Computed values

Task: estimate the rev-vdW-DF2 result for the surface reaction Ru(acac)2(ads) + H(ads) → Ru(acac)(ads) + Hacac(ads) on Ru(10-15) (Hacac: acetylacetone (enol), acac: acetylacetonate) (remark: this method puts whole depositions too far uphill).
Answer: ΔE of reaction with adsorbates at infinite separation 0.06 eV

Q: What does rev-vdW-DF2 give for cyclo[C(CCH)CHCHCHCH]* → cyclo[C(C)CHCHCHCH]* + CH* on the Mo(110) surface (remark: not checked against measurements)?
A: The ΔE of reaction with adsorbates at infinite separation is -0.03 eV.

Q: What does rev-vdW-DF2//r²SCAN+rVV10 give for the etch step (*Si)3SiBr + H(g) → Si-H-Si, with the radical bridging the two atoms whose bond has parted (H• breaking the Si-Si back bond) on Si(111) with one Br on each top Si atom (in-plane supercell area: 1.15 nm2) (remark: not checked against measurements; its electronic state is in doubt)?
A: The reaction energy ΔEr from the isolated reactants to the product is -0.72 eV.

Q: What does HSE06-D3(BJ)//r²SCAN+rVV10 give for the reaction PH3 → PH2* + H* (with the H going to the surface's O, opening one of the surface's Si-O bonds) on dried amorphous SiO2, with strained, exposed Si and 1.4 free OH per nm² (1.45 nm² cell) (remark: not checked against measurements; one patch of a glass that a learned potential made; the slab has a lower form)?
A: The energy of the adsorbed products relative to the separated reactants is -1.31 eV.

Task: estimate the optB88-vdW//rev-vdW-DF2 result for the reaction Ni(iPr-amd)2* → Ni(CH3CH(CH3)NC(CH3)NC(CH3)CH3)(iPr-amd)* + H* on Ni-terminated δ-Ni2Si(100) (axes b < a < c) (iPr-amd: N,N'-diisopropylacetamidinate) (remark: this method puts whole depositions too far uphill).
Answer: ΔE of reaction with adsorbates at infinite separation -0.54 eV

Q: What does RPBE//rev-vdW-DF2 give for the reaction CH2CH* → CH2* + CH* on Si/Ti-terminated C54-TiSi2(131) (axes a < b < c) (remark: not checked against measurements)?
A: The ΔE of reaction with adsorbates at infinite separation is 0.03 eV.

Task: estimate the rev-vdW-DF2 result for the reaction Ir(acac)* → Ir(CH3C(O)CC(CH3)O)* + H* on Ir(111) (acac: acetylacetonate) (remark: this method puts whole depositions too far uphill).
Answer: ΔE of reaction with adsorbates at infinite separation -0.18 eV

Task: estimate the optB88-vdW//rev-vdW-DF2 result for *CH2CCH → *CHCCH + *H over W(110) (remark: not checked against measurements).
Answer: ΔE of reaction with adsorbates at infinite separation -0.09 eV

Q: What does RPBE//rev-vdW-DF2 give for the reaction Ti(N(CH3)2)2Cl* + AlH3Cl* → TiH(N(CH3)2)2Cl* + AlH2Cl* on Al-terminated γ-TiAl(110) (remark: this method puts whole depositions too far uphill; a bond is so stretched that an adsorbate may be little more than its pieces)?
A: The ΔE of reaction with adsorbates at infinite separation is -0.07 eV.

Q: What does rev-vdW-DF2 give for the reaction Rh(MeCp)(chd)* + O* → Rh(cyclo[CH2CHCHCHCHCH])(MeCp)* + OH* on Rh(211) (chd: 1,3-cyclohexadiene) (remark: this method puts whole depositions too far uphill; a bond is so stretched that an adsorbate may be little more than its pieces)?
A: The ΔE of reaction with adsorbates at infinite separation is -2.21 eV.

Task: estimate the r²SCAN+rVV10 result for the reaction O-H* + MoCl5 → O-MoCl4* + HCl at a full inhibitor layer of acetylacetone (enol) (bound by Hacac + OH* → C5H7O2* + H2O; 3.6 per nm²), less one molecule per cell, on amorphous Al2O3 with 7.2 OH/nm² (1.11 nm² periodic slab model) (remark: not checked against measurements; a product has no bond to the surface, and might desorb; a surface atom is drawn up, over an unknown barrier; one patch of a glass that a learned potential made; the slab has a lower form).
Answer: energy of the adsorbed products relative to the separated reactants -1.96 eV and net reaction energy with reactants and products at infinite separation -1.59 eV

Task: estimate the HSE06-D3(BJ)//r²SCAN+rVV10 result for the reaction OH* + toluidine → C7H8N* + H2O (toluidine = p-toluidine) on amorphous HfO2 with 6.7 OH/nm² (1.19 nm² periodic slab model) (remark: not checked against measurements; one patch of a glass that a learned potential made).
Answer: energy of the adsorbed products relative to the separated reactants -0.58 eV, net reaction energy with reactants and products at infinite separation 0.30 eV, net reaction energy with reactants and products at infinite separation and the surface annealed 0.01 eV and reaction energy for desorption of the gaseous product 0.88 eV

Task: estimate the optB88-vdW//r²SCAN+rVV10 result for the reaction [C2H3O2]* + HfCl4 → Cl* + [C2H3O2]HfCl3 at a full inhibitor layer of acetic acid (bound by AcOH + OH* → C2H3O2* + H2O; 3.4 per nm²) on amorphous WO3, OH coverage 4.1 nm⁻² (native WOx model) (1.46 nm² periodic slab model) (remark: not checked against measurements; one patch of a glass that a learned potential made).
Answer: energy of the adsorbed products relative to the separated reactants -0.90 eV and net reaction energy with reactants and products at infinite separation 0.02 eV

Task: estimate the r²SCAN+rVV10//rev-vdW-DF2 result for cyclo[CH2CH2CH2CH2CH]* → cyclo[CH2CH2CH2CHCH]* + H* on N/Ti-terminated TiN(100) (remark: not checked against measurements).
Answer: ΔE of reaction with adsorbates at infinite separation 0.68 eV